Computed values

Crystal	Symmetry	Theory	Formation energy [eV per atom]	experiment
Al₅Ni₇Ti₃	No. 160	DFT (PBE)	-0.56	-
ClGdLa₄S₄	No. 12	DFT (r2SCAN)	-2.28	-
Cs2GeP2	Ibam	DFT (PBE)	-0.41	-
Rh2CrSb	I4/mmm	DFT (PBE)	-0.24	-
Au₂Ho₃Mg₃Rh	No. 189	DFT (PBE)	-0.66	-
GaLiMg₆O₈	No. 123	hybrid DFT (HSE06)	-2.58	-
Ni11Zn	C2/m	DFT (r2SCAN)	-0.03	-
CrGaPtV	No. 216	DFT (r2SCAN)	-0.32	-
BLiS₃	No. 41	DFT (r2SCAN)	-0.68	-
Cs₃NiO₃	No. 38	PBE0	-1.15	-
BBeN	No. 63	DFT (r2SCAN)	-0.70	-
SnSiS4	I-4	r²SCAN+rVV10	-0.60	-
Ga₂V₃	No. 127	DFT (PBE)	-0.12	-
La2IrSi	Cmc21	DFT (r2SCAN)	-0.81	-
Cu₂Ge₂O₇	No. 12	DFT (r2SCAN)	-1.10	-
CsCl2	P42/nmc	DFT (r2SCAN)	-1.53	-
Co₂FeIr₂	No. 139	DFT (r2SCAN)	-0.03	-
Au₃RbSe₂	No. 164	DFT (PBE)	-0.46	-
Mn₃N₂O₂Ti	No. 31	r²SCAN+rVV10	-1.60	-
samarium oxide	No. 182	DFT (r2SCAN)	-3.29	Sm2O3 (monoclinic, C2/m): formation enthalpy = -433.9 kcal/mol (298.15 K)
Ba₄I₆O	No. 186	r²SCAN+rVV10	-2.31	-
F₆Ga₂Zr	No. 58	DFT (PBE)	-2.80	-
Ba₂CoSb₂	No. 72	r²SCAN+rVV10	-0.82	-
FeO₃Zr	No. 148	r²SCAN+rVV10	-2.69	-